Computed values

With rev-vdW-DF2, we obtain for the Ru(CH3C(CH)CHC(CH2)CH3) moiety bound to the (10-15) face of elemental ruthenium a shortest Ru(adsorbate)–Ru(surface) bond length of 2.45 Å, a minimum bond length from adsorbed-species carbon to surface ruthenium of 2.16 Å, a ruthenium–carbon bond length in the adsorbate of 2.05 Å and a longest C-C bond length in the adsorbate of 1.51 Å.